DFT results

Task: estimate the r2SCAN shifted to the HSE06 gap result for AmTi2O6 [C2/m, monoclinic].
Answer: RI at 589 nm (vibration direction 14° from a) 2.33, index of refraction at 589 nm for light polarized almost perpendicular to the ac-plane 2.33 and refractive index (589 nm, 17° from c) 2.37

Task: estimate the r2SCAN+rVV10 shifted to the HSE06 gap result for Rb3NpCl7 [Cm].
Answer: RI at 589 nm (vibration direction 12° from a) 1.68, refractive index (589 nm, 50° from c) 1.71 and index of refraction for b-polarized light (589 nm) 1.73

Task: estimate the r2SCAN+rVV10 shifted to the HSE06 gap result for Tl2CdSnS4 [I-42m, tetragonal].
Answer: ordinary index n_o at 589 nm (E ⊥ c) 2.93 and real part of the refractive index for E ∥ c at 589 nm 3.05

Task: estimate the r2SCAN+rVV10 shifted to the HSE06 gap result for BaAg2SiTeS3 [P1, triclinic].
Answer: n(589 nm) at 32° from the b axis 2.58, RI at 589 nm (vibration direction 18° from a) 2.75 and refractive index (589 nm, 53° from c) 2.81